Computed values

Compound, Space group, Case, Functional, Remark, "Formation energy of the highest transition state for Sn migration, referenced to bulk Sn [eV]"
hexagonal hafnium diboride, P6/mmm, diffusion of interstitial tin, r²SCAN, not checked against measurements; may not be converged with the cell's size, 17.18